DFT results

Crystal  Space group  Case  Theory  Result
Mg3Rh2NiIn3(10-10) slab  P-62m  19.6 Å film  PBEsol  surface energy γ 1.39 J/m^2
InGaSe3(0 1 0) slab  Cc  17.9 Å film  HSE06  theoretical band gap 1.97 eV